Computed values

formula; space group; case; method; remark; result
clean Ru(0001) surface; -; "tricarbonyl(trimethylenemethane)ruthenium adsorbed on a full inhibitor layer of trimethoxy(propyl)silane (bound by Si(nPr)(OMe)3 → SiC6H15O3* + ½ H2; 1.9 per nm²), 1.57 nm² periodic slab model"; r²SCAN+rVV10; -; "minimum O(molecule)–H(inhibitor) distance 2.47 angstrom; vertical position of the precursor's Ru atom relative to the topmost non-hydrogen atom of the unperturbed layer, positive above 1.6 angstrom; net charge of the adsorbed molecule by Bader charge analysis -0.02 e"
TiAl3; I4/mmm, No. 139; disorder due to antisite defects, DO22 structure, LRO = 0.00, vs. 1 when fully ordered and 0 for random site occupancy; DFT-PBEsol; a cell changed shape, which a film might not allow; "N(EF) 0.65 states/(eV atom); total energy per atom referenced to the perfect lattice 0.212 eV/atom"
amorphous SiO2 surface with an OH density of 4.1 nm⁻²; -; "(cyclopentadienyl)tris(dimethylamido)hafnium adsorbed on a full inhibitor layer of butylphosphonic acid (bound by BuPO3H2 + OH* → PC4H10O3* + H2O; 3.4 per nm²), 1.45 nm² periodic slab model"; HSE06-D3(BJ)//r²SCAN+rVV10; "not checked against measurements; one patch of a glass that a learned potential made; the slab has a lower form"; adsorption energy for molecular (undissociated) adsorption, negative if favourable -0.86 eV
TiSi2; Fddd, No. 70; interstitial B (B_i) diffusion; PBEsol on rescaled r²SCAN geometries; not checked against measurements; "migration barrier for 3D diffusion without ZPE correction 1.98 eV; Em for 3D diffusion (incl. r2SCAN ZPE) 1.95 eV"
amorphous H12Si108 (a-Si:H, 10 at.% H); -; one CO2 molecule, energetically preferred site in one glass model, centered 2.53 Å from the nearest atom of the unperturbed network, closest approach O–H at 2.52 Å; r²SCAN on r²SCAN+rVV10 geometries; "not checked against measurements; a learned potential made the glass; for the intact gas, which may also react with the glass"; E_sol (vs. free gas, < 0 if bound) 0.02 eV
bare RuAl(110); -; etch step CHF3(g) → CHF2 (on 2 Ru) + F (on 1 Al and 1 Ru) (CHF3 breaking its C-F bond), 1.00 nm² cell; r²SCAN+rVV10; "not checked against measurements; r2SCAN+rVV10's magnetism here may be an artefact"; "ΔE_ads before reaction (negative if bound) -0.24 eV; energy of the product relative to the separated reactants -1.28 eV"
gas-phase dissociation FeCp2 → FeCp + Cp; -; -; PBE0-D3(BJ)//ωB97X-D3(BJ); "not checked against measurements; a ground state's spin is unsure"; BDE at 0 K 3.86 eV
gaseous SnCl3(NSi2H6); -; NSi2H6: disilylamido; PBE0-D3(BJ); -; "permanent electric dipole moment 1.63 D; E_HOMO -8.21 eV; computed HOMO–LUMO gap 5.56 eV; ZPVE 158.2 kJ mol⁻¹; standard molar entropy S°_m(298 K) 479 J/(mol K); harmonic wavenumber of the strongest infrared band 929 cm⁻¹"
tin-doped ZrO2 in the polar Pca2_1 phase, Sn on 25% of cation sites; -; fully relaxed at zero stress, one Zr24Sn8O64 special quasirandom structure, uniform switching path that exchanges the polar and spacer layers; r²SCAN+rVV10; -; "mean anion–cation relative displacement 0.417 angstrom; path-averaged Z* per anion -1.89 e"
O3 on Ge(100)-(2×1) bearing an OH–H pair on every dimer in the same-side (non-alternating) arrangement along the row; -; coverage 0.78 per nm², reacted: split into O (on Ge) and O2 (on Ge), 1 O-O bond opened; RPBE-D3//r²SCAN+rVV10; "not checked against measurements; other products may be lower"; adsorption energy with surface reaction, referenced to the gas-phase molecule (exothermic negative) -4.75 eV
wurtzite-phase AlN in which 12.5% of the cations are replaced by magnesium and 12.5% by zirconium, with every second basal cation layer left undoped; -; relaxed lattice, Al36Mg6Zr6N48 simulation cell; DFT-r2SCAN; -; c-axis longitudinal acoustic velocity with piezoelectric stiffening 9.41 km/s
a-InZnO (In:Zn = 1:1); -; "O atom (bonded to 4 In; 3.24 Å from the defect) at interstitial H (charge +1; as a hydroxyl; nearest metals Zn at 2.5 Å, Zn at 2.5 Å, In at 2.8 Å, In at 2.9 Å and In at 3.1 Å)"; HSE06 on r²SCAN geometries; "such values missed their lab check; a learned potential made the glass"; oxygen-17 quadrupolar coupling C_Q -1.72 MHz
isolated Ir adatom on two pseudomorphic Ru layers grown on Ir(111); -; -; r²SCAN+rVV10; the added element's arrangement is assumed; "minimum adatom–Ru distance in the ground-state adsorption geometry 2.41 angstrom; perpendicular height over the clean surface's highest atom, in the most favorable site 1.72 angstrom; Bader charge q in the most favorable site -0.37 e; abs(μ_spin) on the adatom (Hirshfeld, lowest site) 0.00 Bohr magnetons"
amorphous phase of In-Ga-Zn-O with 1:3:2 cation stoichiometry; -; "Ga atom (with a share of the trapped electrons; neighbours O at 1.86, 1.97, 1.99 and 1.99 Å; nearest metal In at 2.78 Å; 1.85 Å from the defect) at an O vacancy (charge 0; the missing O was bonded to 2 In and 1 Ga; nearest metals In at 1.6 Å, Ga at 1.9 Å, In at 2.0 Å, Ga at 3.2 Å and Ga at 3.2 Å)"; HSE06 on r²SCAN geometries; "such values missed their lab check; a learned potential made the glass; the sign means little, as η is near 1"; "⁷¹Ga NMR quadrupolar coupling parameter C_Q 5.8 MHz; asymmetry ηQ of the quadrupole coupling tensor 0.93"
hydroxylated monoclinic HfO2 (-111) facet with 2.3 terminal OH and 2.3 μ-OH groups per nm²; -; "surface O atom (bonded to 2 Hf, and to C of the adsorbate; 0.8 Å below the adsorbate-free surface's top heavy atom) beside intact adsorbed CF3COOH, 0.76 nm⁻² coverage"; HSE06 ΔSCF on r²SCAN+rVV10 geometries; "its lab check passed, but had no case like this; at best metastable, as a reacted form is lower; a bond of the surface opens"; "O 1s core ionization energy (relative to the vacuum level of the surface with no adsorbate, calibrated using one experimental peak) 536.82 eV; O 1s CLS relative to the substrate component 1.62 eV"
clean Si(111)-2×2 with adatoms; -; band of the symmetric B-H stretch of BH3 bonded to Si (one mode per cell) at the reacting site after the step B2H6(g) → BH3* + BH3(g) (at an adatom and the nearest rest atom (bare Si and bare Si)), slab model with a cell area of 1.5 nm²; rev-vdW-DF2; the product may have lower forms; bond length averaged over the stretching bonds 1.224 angstrom
amorphous Si3N4; -; one He atom, at one cell's lowest site, centred 2.38 Å from the nearest atom of the undisturbed glass, closest contact He to N 2.43 Å; r²SCAN on r²SCAN+rVV10 geometries; "not checked against measurements; a learned potential made the glass"; E_sol (vs. free gas, < 0 if bound) 0.35 eV
alpha-quartz GeO2; P3_121, No. 152; B at an interstitial site (B_i), under the most favourable growth conditions for the dopant, Δμ_B = -2.39 eV relative to the elemental phase; r²SCAN with HSE06 band edges; "a lower state may be missing; not checked against measurements"; "formation energy at the VBM for charge state +2 -3.39 eV; formation energy at the VBM for charge state -1 8.33 eV"
gaseous SnCl(NMe2)2; -; name: chlorobis(dimethylamido)tin; ωB97M-V//ωB97X-D3(BJ); "not checked against measurements; spin-contaminated"; ionization energy without geometry relaxation 7.41 eV
Si2N2O; Cmc21; O on N's site, charge +1, atom: N with 3 Si at 1.70 to 1.74 Å, 2.8 Å from the defect; r²SCAN ΔSCF; such values missed their lab check; "N 1s XPS chemical shift relative to the defect-free host 0.94 eV; initial-state contribution to the N 1s core-level shift relative to the perfect crystal 0.93 eV; final-state term of the N 1s CLS (referenced to the defect-free bulk) 0.01 eV"
Si_Al in Al(111) (site depth 4.7 Å); -; -; rev-vdW-DF2; -; "Si height above the topmost atoms of the clean surface -4.62 angstrom; Si displacement from the ideal lattice site 0.08 angstrom; shortest d(Si–Al) 2.74 angstrom; partial charge on Si from Bader analysis -1.29 e; maximum host-atom displacement Δr_max 0.05 angstrom"
Cu3Al; Pmmn; randomly placed Al vacancies, 6.2 per 100 lattice sites, or 25% of the Al sites, atoms at rest, averaged over directions; r²SCAN + Kubo-Greenwood on PBEsol geometries; not checked against measurements; "ρ_res 21.2 μΩ cm; residual resistivity per unit defect concentration 3.4 μΩ cm per % of sites"
the aqueous cleavage of the Si-C bond of Si(OH)3-CH2SiH3 (a cluster model of SiC or SiCO) by acid hydrolysis with H3O⁺; -; 2 further explicit waters, etchant at 1 mol/L, dissociative path; PBE0-D3(BJ)/SMD//B3LYP-D4; "this method missed its lab check; the change with temperature is unreliable; probably too high, as the hydronium must stay beside the bond"; "log10(k_Eyring/s⁻¹) per bond at 80 °C with 1 mol/L etchant -9.5; log10(k_Eyring/s⁻¹) per bond at 160 °C with 1 mol/L etchant -6.9"
aqueous cleavage of the Si-H bond of Si(SiH3)(CH3)(OH)-H (a cluster model of silicon with carbon) by OH⁻; -; 3 additional explicit H₂O, etchant at 1 mol L⁻¹, alternative pathway (associative) rather than the lowest found; ωB97M-V/C-PCM//B3LYP-D4; this method missed its lab check; effective activation Gibbs energy at 25 °C (maximum rise above the lowest preceding minimum, reactants included) 56.5 kJ mol⁻¹
pristine (0001) facet of α-phase Al2O3; -; Ru atom (bonded to 10 C, and to Al of the surface) of intact adsorbed Ru(EtCp)2, 0.73 nm⁻² coverage; r²SCAN ΔSCF on r²SCAN+rVV10 geometries; "its lab check passed, but had no case like this; its calibration, in a metal, may not carry over; less sure for a transition metal in a compound"; Ru 3d5/2 core ionization energy (relative to the vacuum level of the surface with no adsorbate, calibrated using one experimental peak) 286.17 eV
Sn-for-Ti substitution in amorphous Ti42Si8N50; -; arithmetic mean over sites; RPBE on r²SCAN geometries; "not checked against measurements; a learned potential made the glass; some hops differ from the host atom's; sites were chosen for an easy hop of the host's atom"; dopant–vacancy pair binding energy, adjacent Ti vacancy, positive if attractive 0.59 eV
CoSi2; -; (153) surface, CaF₂ structure, non-reconstructed, cut off-axis from (111), complete Si–Co–Si sandwich atop each terrace, step-edge termination of minimum PBEsol energy midway between the Si-rich and Co-rich limits, fewest neighbors on Si (5), 1 more Si per edge repeat than bulk and terraces account for; RPBE on rescaled PBEsol geometries; not checked against measurements; surface energy γ (chemical potentials midway between the pure elements' limits) 1.7 J/m^2
gaseous WHCl3; -; name: trichlorohydridotungsten; ωB97M-V//ωB97X-D3(BJ); the singlet is spin-contaminated, so the true gap is probably about twice this; ΔE_elec(singlet − triplet) 0.35 eV
SiH3F adsorbed on Si-terminated TaSi2(10-12); -; -; optB88-vdW//rev-vdW-DF2; "the same calculation in rev-vdW-DF2 missed its lab check on binding energies; some starts fell apart, so it may be short-lived"; "adsorption Gibbs free energy ΔG_ads(T, p) at T = 200 °C and p = 10 Pa, harmonic approximation 0.41 eV; adsorption Gibbs free energy ΔG_ads(T, p) at T = 300 °C and p = 10 Pa, harmonic approximation 0.66 eV; adsorption Gibbs free energy ΔG_ads(T, p) at T = 400 °C and p = 10 Pa, harmonic approximation 0.92 eV"
otherwise H-covered diamond(001)-2×1; -; "reaction C2H4(g) → C2H4* (addition to dangling bonds; one C atom bonds to the bare site) at a bare C atom, neighbouring C site occupied by H, cell area 1.01 nm²"; r²SCAN+rVV10; this method missed its lab check on barriers; "activation energy from the adsorbed state 0.10 eV; energy of the transition state above the separated reactants -0.09 eV; reverse barrier 1.06 eV; effective energy barrier (largest climb from any state to any later state on the path) 0.10 eV"
Co; Fm-3m, No. 225; B at an interstitial site (B_i), ferromagnetic state, most favorable site, B–Co coordination number 6; RPBE; -; "q_Bader(B) -0.30 e; QTAIM atomic basin volume of B 6.8 Å3; local magnetic moment on B 0.13 Bohr magnetons; change in total magnetic moment relative to the perfect crystal -2.6 Bohr magnetons"
amorphous InGaZnO4 surface with an OH density of 6.9 nm⁻²; -; "reaction MoO2Cl2 → MoO2Cl* + Cl* at a full inhibitor layer of aniline (bound by aniline + OH* → C6H6N* + H2O; 4.3 per nm²), 1.16 nm² periodic slab model"; r²SCAN+rVV10; "not checked against measurements; one patch of a glass that a learned potential made; the slab has a lower form"; ΔE, separated reactants → adsorbed products -0.70 eV